Computed values

optB88-vdW//rev-vdW-DF2 gives the HCOOH* → CHOH* + O* step on the (111) facet of Rh precovered with 1.3 hfac per nm² (1.57 nm² cell, hfac: hexafluoroacetylacetonate) (remark: the same calculation in rev-vdW-DF2 missed its lab check on clean surfaces' barriers; the barrier may be too high, as the path starts above the reactants' lowest state; any barrier to entering the layer is left out) a saddle-point energy with respect to the gaseous reactant of 0.10 eV.